Compound & Space group & Functional & Incompressibility [GPa] & measured \\
\hline
NaMg2Bi2 & P-3m1 & r2SCAN+rVV10 & 26 & - \\
ordered Mg$_{0.5}$Cd$_{0.5}$Se$_{2}$ & P2$_{1}$/c & r2SCAN+rVV10 & 58 & - \\
Ag3In8Ga & Pm-3m & r²SCAN & 53 & - \\
Ti$_{3}$Cu & Pm$\bar{3}$n & PBEsol & 134 & - \\
CrRu3B8 & P-6m2 & PBEsol & 309 & - \\
Ra2CuO3 & Immm & r2SCAN+U & 82 & - \\
RhTe$_{3}$ & Im$\bar{3}$ & r²SCAN & 77 & - \\
rock-salt InSe & - & r²SCAN & 58 & bulk modulus = 51.2 GPa (rock-salt, high-pressure phase, equation of state extrapolated to zero pressure, powder XRD) \\
Rb$_{2}$TlGaSn$_{4}$ & Cc & r²SCAN & 30 & - \\
BiSbAs & P$\bar{3}$m1 & r2SCAN+rVV10 & 39 & - \\
Rb$_{3}$Cu$_{5}$Se$_{5}$ & P4/nmm & r2SCAN+rVV10 & 34 & - \\
MgBeAl$_{3}$B$_{7}$ & P$\bar{6}$m2 & r²SCAN & 174 & - \\
SnBiSb$_{2}$ & R$\bar{3}$m & r2SCAN+rVV10 & 59 & - \\
Sc$_{3}$MgAl$_{7}$Ge & Pmmm & r²SCAN & 86 & - \\
BiSb & R-3m & r2SCAN+rVV10 & 37 & - \\
Re$_{2}$OsC & P$\bar{6}$m2 & r²SCAN & 423 & - \\